Simulation summary

Ru(CO)4* + O* → Ru(CO)3* + CO2* over Ru(0001) at an O precoverage of 10.1 per nm² (1.59 nm² cell) was studied in rev-vdW-DF2 (remark: the barrier may be too high, as the path starts above the reactants' lowest state; the barrier may be too low, as DFT didn't follow the whole path; DFT didn't follow the whole path), where its Ru-C bond length in the transition state (breaking bond) equals 2.02 Å, its transition-state C–O distance for the bond being formed equals 1.83 Å, its abs(ν_imag) at the TS, rigid slab equals 438 1/cm, its transition-state net Bader charge of the adsorbate equals -0.69 e and its ΔZPE‡ (forward) equals -0.02 eV.